First-principles data

PBEsol predicts that monoclinic CuAlSSe (Pc, #7) (50% unlike-species pairs, P1 ordering) (remark: doubtful: it relaxed to a cell whose proportions differ from the given one's by over 8%) has a ΔH_f of -0.7 eV atom⁻¹.
PBEsol predicts that tetragonal CoFeAl (I4mm, #107) has a ΔH_f of -0.3 eV atom⁻¹.
PBEsol gives orthorhombic CsHg2GaTe4 (I222, #23) a ΔH_f of -0.4 eV atom⁻¹.
WC gives tetragonal LaAu4Pb3 (P4/mmm, #123) (remark: doubtful: it includes the strain energy of another functional's geometry) a ΔH_f of -0.1 eV atom⁻¹.
PBEsol gives monoclinic ordered Ge0.5Si2.5C (Pm, #6) a ΔH_f of 0.3 eV atom⁻¹.
LDA predicts that trigonal Y2Pt3PdGa2 (P3m1, #156) has a ΔH_f of -1.0 eV atom⁻¹.
r2SCAN-L gives trigonal KTlZn2Bi2 (P-3m1, #164) a ΔH_f of -0.2 eV atom⁻¹.
HSE06 gives cubic Ga4AsBi3 (P-43m, #215) (remark: doubtful: it includes the strain energy of another functional's geometry) a ΔH_f of -0.1 eV atom⁻¹.
SOGGA gives orthorhombic PbSiOSe2 (P212121, #19) a ΔH_f of -1.1 eV atom⁻¹.
r2SCAN predicts that tetragonal ordered Mg0.2Cd0.4Hg0.4Se (I-4m2, #119) has a ΔH_f of -0.7 eV atom⁻¹.
SevenNet-l3i5 (machine-learned potential) predicts that trigonal Pb3Mg3S2Se4 (P-3m1, #164) has a ΔH_f of -0.9 eV atom⁻¹.
r2SCAN predicts that LiMgSc8Cu2Zn4 (P2/m) has a ΔH_f of -0.3 eV atom⁻¹.
HSE06 gives KCdInCl6 (P312) (remark: doubtful: it includes the strain energy of another functional's geometry) a ΔH_f of -1.4 eV atom⁻¹.
PET-OMat-S (machine-learned potential) predicts that orthorhombic HfZr2Ru4Ge2Si2 (Immm, #71) has a ΔH_f of -0.7 eV atom⁻¹.
PBEsol predicts that cubic W4PtGaS8 (F-43m, #216) has a ΔH_f of -0.6 eV atom⁻¹.
r2SCAN+rVV10 gives monoclinic ZrSn2S2Se4 (Cm, #8) (remark: doubtful: it includes the strain energy of another functional's geometry) a ΔH_f of -0.8 eV atom⁻¹.
RPA@r2SCAN gives cubic AuRh7 (Fm-3m, #225) a ΔH_f of 0.1 eV atom⁻¹.
PET-MAD-S 1.6 (machine-learned potential) predicts that hexagonal Nb4Ag3 (P6/mmm, #191) has a ΔH_f of 0.3 eV atom⁻¹.
r2SCAN predicts that monoclinic Sr2MgAl3 (Cm, #8) has a ΔH_f of -0.2 eV atom⁻¹.
rVV10 gives Ga5Sb3N7As (P3m1) a ΔH_f of 0.1 eV atom⁻¹.
PBEsol predicts that BaCaZr2O6 (Amm2) has a ΔH_f of -3.3 eV atom⁻¹.
PBEsol predicts that monoclinic Sn6AlGa2N3 (C2/m, #12) has a ΔH_f of 0.3 eV atom⁻¹.
PET-MAD-S 1.6 (machine-learned potential) predicts that monoclinic Pb3Sn2HgSe6 (C2/m, #12) has a ΔH_f of -0.5 eV atom⁻¹.
TM predicts that trigonal TaMoFe4 (P-3m1, #164) (remark: doubtful: it includes the strain energy of another functional's geometry) has a ΔH_f of -0.1 eV atom⁻¹.
TM gives tetragonal TiWRu3Co3 (P-4m2, #115) (remark: doubtful: it includes the strain energy of another functional's geometry) a ΔH_f of -0.1 eV atom⁻¹.
MS-PBEl gives tetragonal Sc3Au4 (I4/mmm, #139) (remark: doubtful: it includes the strain energy of another functional's geometry) a ΔH_f of -0.8 eV atom⁻¹.
PBEsol gives ZnAuAlTe4 (I-4) a ΔH_f of -0.2 eV atom⁻¹.
r2SCAN predicts that monoclinic ZnSnAs2 (Cm, #8) has a ΔH_f of -0.2 eV atom⁻¹. In experiments on ZnSnAs2 (I-42d), the formation enthalpy is -58.6 kJ/mol, or -0.152 eV/atom.
PBEsol gives tetragonal ZnMnGe (P4/nmm, #129) (remark: not the ground state) a ΔH_f of -0.1 eV atom⁻¹.
LDA gives trigonal Sn3S4Te2 (P-3m1, #164) (remark: doubtful: it includes the strain energy of another functional's geometry) a ΔH_f of -0.3 eV atom⁻¹.
WC predicts that trigonal PtIrCu2Al6 (P3m1, #156) (remark: doubtful: it includes the strain energy of another functional's geometry) has a ΔH_f of -0.6 eV atom⁻¹.
vdW-DF predicts that orthorhombic LaAuS2 (Pnnm, #58) has a ΔH_f of -1.6 eV atom⁻¹.